[r²SCAN] AsGaIn2Sb2 (space group P3m1), under biaxial strain of -1.5% in the (0001) plane: strain energy per atom = 4.821 meV atom⁻¹, mean in-plane stress (negative in compression) = -1.708 GPa
[MACE-MPA-0 (machine-learned potential)] ClHK2O (space group P21/m), uniaxial [001] strain of -1%: strain energy per atom = 0.209 meV atom⁻¹, longitudinal stress in uniaxial tension (+) or compression (−) = -0.298 GPa
[PET-OMat-S (machine-learned potential)] C2HfNb (space group R-3m), under biaxial strain of +2% in the (11-20) plane: strain energy per atom = 15.19 meV atom⁻¹, mean in-plane stress (negative in compression) = 9.984 GPa
[r²SCAN+SOC] A15 AuV3, under biaxial strain of -2.4% in the (001) plane: strain energy per atom = 23.39 meV atom⁻¹, mean in-plane stress (negative in compression) = -11.52 GPa